Calculated properties

Compound	Space group	Functional	Enthalpy of formation [eV/atom]
Co2Ge	Pnma	r²SCAN	0.01